{"compound": "CsLiSO4 (lithium caesium sulphate)", "space_group": "Pnma, no. 62", "system": "point defect H_i, in the growth that favours it most", "method": "r2SCAN with HSE06 band edges", "remark": "The perfect crystal gains by a distortion that a defect or a carrier set off in another calculation, so it is probably unstable at 0 K, and these numbers are for the undistorted form", "formation energy with Fermi level in mid gap [eV]": 1.58}
{"compound": "Ca3InP3", "space_group": "Pnma, no. 62", "system": "Ca/In site exchange, charge: 0", "method": "r2SCAN meta-GGA", "energy to exchange two nearby atoms [eV]": 1.33}
{"compound": "MgCrO4 (magnesium chromate(VI))", "space_group": "C2/m, no. 12", "system": "(010) face, outermost layer 2 O (out of 6 O), subsurface Mg, Cr, 4 O (out of 6 O) and Mg2Cr2O4, from the bulk band edges", "method": "r2SCAN meta-GGA", "electron affinity [eV]": 4.83}
{"compound": "antifluorite magnesium methanide", "system": "point defect Al_Mg, in the growth that favours it most", "method": "r2SCAN with HSE06 band edges", "formation energy with Fermi level in mid gap [eV]": -0.19}
{"compound": "Ba2Nd2Co4O11 (011)", "space_group": "Pmmm, no. 47", "system": "outermost layer a half-occupied layer of O, subsurface O", "method": "r2SCAN meta-GGA", "remark": "4f levels left out", "tensile surface stress averaged over directions [N/m]": 0.8}
{"compound": "NbSe2I2", "space_group": "C2/m, no. 12", "method": "HSE06 hybrid DFT", "calculated layer band gap [eV]": 1.99}
{"compound": "diamond-cubic elemental silicon", "system": "interstitial B diffusion, q = +1", "method": "RPA+ on r2SCAN's orbitals", "migration barrier (in all three dimensions) [eV]": 0.59}
{"compound": "Ge2SeS", "space_group": "Pmc21, no. 26", "system": "point defect N_S, in the growth that favours it most", "method": "r2SCAN+rVV10 with HSE06 band edges", "remark": "further charges may be stable", "formation energy with Fermi level in mid gap [eV]": 1.84}
{"compound": "Ti2.25Ta0.75AlC2", "space_group": "P63/mmc, no. 194", "system": "randomly substituted solid solution", "method": "r2SCAN meta-GGA", "volume [Å³/atom]": 12.8}
{"compound": "BaMg3TiN4", "space_group": "Cm", "system": "O on N's site, site 2a at 0.25 0 0.85", "method": "HSE06 hybrid DFT", "remark": "further charges may be stable", "transition level above valence band (+1/0) [eV]": 3.29, "transition level below conduction band (+1/0) [eV]": 0.04}
{"compound": "ScSbTe3", "space_group": "Pnma, no. 62", "system": "point defect Te_Sb", "method": "HSE06 hybrid DFT", "transition level above valence band (+1/0) [eV]": 0.63, "transition level below conduction band (+1/0) [eV]": 0.52, "transition level above valence band (0/-1) [eV]": 0.65, "transition level below conduction band (0/-1) [eV]": 0.50}
{"compound": "Pb2ZrTiO6 (lead zirconate titanate 50/50)", "space_group": "R3m, no. 160", "system": "point defect Cu_i", "method": "r2SCAN with HSE06 band edges", "remark": "further charges may be stable", "unpaired electrons (charge +3)": 0.00, "unpaired electrons (charge +2)": 1, "unpaired electrons (charge +1)": 0.00, "unpaired electrons (charge -1)": 0.00}
{"compound": "lutetium nickelate perovskite (010)", "space_group": "P21/c, no. 14", "system": "outermost layer 2 O, subsurface Lu, from the bulk band edges", "method": "r2SCAN meta-GGA", "electron affinity [eV]": 5.45}
{"compound": "half-Heusler MgCuSb (111)", "system": "outermost layer a half-occupied layer of Mg, subsurface Sb and, on the other side, outermost layer a half-occupied layer of Mg, subsurface Cu", "method": "r2SCAN meta-GGA", "mean surface energy [J/m²]": 0.99, "mean tensile surface stress averaged over directions [N/m]": 0.0}
{"compound": "Y4Mg2C", "space_group": "Cmmm", "system": "(110) surface, ending in half a plane of Y over Mg", "method": "r2SCAN meta-GGA", "work function [eV]": 3.15}
{"compound": "LaCuIn", "space_group": "P-62m, no. 189", "system": "point defect V_La[0], La-rich", "method": "r2SCAN meta-GGA", "unrelaxed formation energy [eV]": 3.05, "change of net moment [μB]": 0.0}
{"compound": "brannerite-type ZnV2O6", "space_group": "C2/m", "system": "Si on V's site", "method": "r2SCAN with HSE06 band edges", "remark": "further charges may be stable", "unpaired electrons (charge +2)": 1, "unpaired electrons (charge 0)": 1, "unpaired electrons (charge -1)": 0.00}
{"compound": "marrite (AgPbAsS3)", "system": "point defect V_Pb, in the growth that favours it most", "method": "r2SCAN with HSE06 band edges", "remark": "further charges may be stable", "formation energy with Fermi level in mid gap [eV]": 0.09}
{"compound": "BaGeF6 (barium fluorogermanate)", "space_group": "R-3m, no. 166", "system": "point defect F_i, in the growth that favours it most", "method": "r2SCAN with HSE06 band edges", "formation energy with Fermi level in mid gap [eV]": 1.45}
{"compound": "CaHf2Rh3", "space_group": "P4/mmm", "system": "(001) surface, ending in half a plane of Ca over Rh", "method": "r2SCAN meta-GGA", "surface energy [J/m2]": 0.97}
{"compound": "BeCdSi2As4", "space_group": "I-4", "system": "(101) surface, ending in Cd over As", "method": "r2SCAN meta-GGA", "work function [eV]": 4.70}
{"compound": "Sr2Si2Se5", "space_group": "P21/c, no. 14", "system": "point defect F_Se, site 4e at 0.33 0.51 0.29", "method": "HSE06 hybrid DFT", "transition level above valence band (+1/-1) [eV]": 2.09, "transition level below conduction band (+1/-1) [eV]": 0.76}
{"compound": "β-Li3TaO4", "space_group": "C2/c", "system": "interstitial O", "method": "r2SCAN with HSE06 band edges", "unpaired electrons (charge +2)": 0.00, "unpaired electrons (charge +1)": 1, "unpaired electrons (charge 0)": 0.00, "unpaired electrons (charge -2)": 0.00}
{"compound": "LaCuOS (lanthanum copper oxysulfide)", "space_group": "P4/nmm, no. 129", "system": "point defect H_i", "method": "HSE06 hybrid DFT", "transition level above valence band (+1/-1) [eV]": 1.56, "transition level below conduction band (+1/-1) [eV]": 1.33}
{"compound": "TlF3 (thallic fluoride)", "space_group": "Pnma, no. 62", "system": "(031) face, outermost layer 0.5 F (out of 2 F), subsurface a half-occupied layer of F, 0.5 F (out of 2 F), a half-occupied layer of Tl, a half-occupied layer of Tl, 1.5 F (out of 2 F), a half-occupied layer of F, F, 1.5 F (out of 2 F) and Tl, from the bulk band edges", "method": "HSE06 hybrid DFT", "electron affinity [eV]": 8.33}
{"compound": "Hf3Ge (001)", "space_group": "P42/n, no. 86", "system": "outermost layer Ge (out of HfGe), subsurface Hf (out of HfGe), Hf, 2 Hf, Hf and HfGe", "method": "r2SCAN meta-GGA", "work function [eV]": 4.21}
{"compound": "La3WO7 (12-1)", "space_group": "P21/m, no. 11", "system": "outermost layer a half-occupied layer of O, subsurface O and O, from the bulk band edges", "method": "HSE06 hybrid DFT", "electron affinity [eV]": 2.21}
{"compound": "NbMoS4", "space_group": "Cmm2", "method": "r2SCAN+rVV10", "exfoliation energy [meV/Å²]": 22.7, "exfoliation energy [meV/atom]": 70, "exfoliation energy from a better stacking [meV/Å²]": 24.7, "layer ionisation energy [eV]": 6.31}
{"compound": "InAlN2", "space_group": "Pna21, no. 33", "system": "point defect V_Al, in equilibrium with the phases into which the crystal would decompose", "method": "r2SCAN with HSE06 band edges", "remark": "further charges may be stable", "formation energy with Fermi level at valence band top (charge +3) [eV]": 2.25, "formation energy with Fermi level at valence band top (charge +2) [eV]": 3.32, "formation energy with Fermi level at valence band top (charge +1) [eV]": 4.95, "formation energy with Fermi level at valence band top (charge 0) [eV]": 6.60, "formation energy with Fermi level at valence band top (charge -1) [eV]": 8.56, "formation energy with Fermi level at valence band top (charge -2) [eV]": 10.87}
{"compound": "NiC6N2H4Br2 (100)", "space_group": "Pmc21, no. 26", "system": "outermost layer a half-occupied layer of Br, subsurface NiC6N2H4", "method": "r2SCAN+rVV10", "moment within spheres of topmost atoms (Ni) [μB]": 0.04}
{"compound": "melilite-type Ba2ZnGe2OS6 (201)", "system": "outermost layer S, subsurface S, S and Ge, from the bulk band edges", "method": "r2SCAN meta-GGA", "ionization energy [eV]": 6.47}
{"compound": "Ca2TiO4", "space_group": "Pnma", "system": "N on O's site, site 4c at 0.05 0.25 0.72", "method": "r2SCAN with HSE06 band edges", "remark": "further charges may be stable", "zero phonon line (electron capture at charge 0) [eV]": 3.21, "relaxation energy (electron capture at charge 0) [eV]": 0.99, "mean phonon energy (electron capture at charge 0) [meV]": 68, "lower bound on the Huang Rhys factor (electron capture at charge 0)": 14.7, "classical barrier to nonradiative capture (electron capture at charge 0) [eV]": 1.24, "emission peak if radiative (electron capture at charge 0) [eV]": 2.22}